compound, symmetry, system, functional, result, experiment
La3ScO6, Amm2, -, MACE-MPA-0 (machine-learned potential), E_form -3.6 eV per atom, -
InBNP, P3m1, biaxially strained by -2.4% in the (0001) plane, PET-MAD-S 1.6+D3(BJ) (machine-learned potential), energy relative to the unstrained structure 15.69 meV/atom; average in-plane stress (σxx + σyy)/2 (tensile > 0) -8.076 GPa, -
InScN2, P3m1, -, PET-OMAD-S (machine-learned potential), arithmetic mean of the Voigt and Reuss shear moduli 46.85 GPa; isotropic Young's modulus in the Voigt–Reuss–Hill (VRH) scheme 126.4 GPa; second-order elastic constant C11 219.1 GPa; second-order elastic constant C12 120.9 GPa; second-order elastic constant C13 101.5 GPa; second-order elastic constant C33 180.6 GPa, -
4H-tin disulfide, -, "+1.6% equibiaxial strain in (0001), other strain components zero", GW (G0W0@PBE), computed min. direct gap 2.244 eV, "unstrained SnS2 (CdI2 type, P-3m1): smallest direct gap 2.88 eV (single crystal, forbidden direct transitions, optical absorption)"